Calculated properties

When an interstitial hydrogen atom (Hᵢ) in AgZnPS₄ in Pna2₁ (in the growth environment that most promotes this defect) is calculated with r2SCAN with HSE06 band edges (remark: further charges may be stable), the ΔH_f (E_F = E_VBM + E_g/2) is 1.65 eV.
We ran r²SCAN on a neutral vacancy on the indium sublattice (VIn) in brownmillerite Sr₂In₂O₅ (4b site (0.25, 0.56, 0.03), under In-rich conditions) and found that its defect formation energy (no ionic relaxation) is 8.59 eV and its change in total magnetic moment is 1 Bohr magnetons.
We ran HSE06 on chlorine incorporated on the oxygen sublattice (ClO) in BaY₂Si₂O₇F₂ in P1̄ (Wyck. 2i, x/a = 0.29, y/b = 0.55, z/c = 0.64) (remark: further charges may be stable) and found that its transition level ε(1+/1−) measured from the VBM is 4.98 eV and its transition level ε(1+/1−) measured down from the CBM is 1.95 eV.
We ran HSE06 on magnesium incorporated on the zinc sublattice neighboring nitrogen incorporated on the oxygen sublattice (MgZn–NO) in B4 zinc oxide (remark: the host may rearrange around Mg_Zn–N_O(+3); shallow levels aren't counted) and found that its upper limit of the stable charge-state range is 3 e.
When the (100) surface of Nb4O5 in P42/nmc (ending in NbO2 over Nb2O) is calculated with r²SCAN, the work function is 4.11 eV.
When O on As's site in Ga4Sb3As in P-43m (in the growth that favours it most) is calculated with r2SCAN+rVV10 with HSE06 band edges, the ΔH_f (E_F = E_VBM + E_g/2) is 3.06 eV.
We ran HSE06 on the (1 0 1) facet of neptunium tetrachloride in I4₁/amd (terminated by Cl over Cl and 2 Cl, from the bulk band edges) and found that its ionization potential (IP) is 8.53 eV.
When a vacancy on the fluorine sublattice (VF) in SrSb₂F₁₂ in P1̄ (most favourable growth environment for this defect, position 2i, (x, y, z) = (0.44, 0.79, 0.09)) is calculated with r2SCAN+rVV10 with HSE06 band edges (remark: further charges may be stable), the defect formation energy at the valence band maximum (q = +1) is -2.93 eV, the defect formation energy at the valence band maximum (q = 0) is 2.19 eV and the defect formation energy at the valence band maximum (q = -1) is 7.35 eV.
When O vacancy in Sr4O(SeO3)Se2 in Pm (site 1a at 0.88 0 0.59) is calculated with r2SCAN with HSE06 band edges (remark: further charges may be stable), the transition level ε(1+/0) measured from the VBM is 0.48 eV, the transition level ε(1+/0) measured down from the CBM is 2.87 eV, the transition level ε(0/2−) measured from the VBM is 2.02 eV, the transition level ε(0/2−) measured down from the CBM is 1.33 eV, the transition level ε(2−/4−) measured from the VBM is 2.16 eV and the transition level ε(2−/4−) measured down from the CBM is 1.19 eV.
We ran r²SCAN on the (101̄1) facet of intermetallic La₃Pd₄ in R3̄ (terminated by Pd over Pd and La) and found that its work function is 3.06 eV.
We ran r2SCAN with HSE06 band edges on Mg on Sn's site in MgSnN2 in Pna21 (in equilibrium with the phases into which the crystal would decompose) and found that its ΔH_f (E_F = E_VBM + E_g/2) is 3.14 eV.
We ran r2SCAN with HSE06 band edges on iron incorporated on the hafnium sublattice (FeHf) in hafnium zirconium oxide Hf₇ZrO₁₆ in P1̄ (Wyck. 2i, x/a = 0.33, y/b = 0.59, z/c = 0.47) (remark: further charges may be stable) and found that its unpaired-spin count for q = +1 is 3, its unpaired-spin count for q = 0 is 4, its unpaired-spin count for q = -1 is 5 and its unpaired-spin count for q = -2 is 4.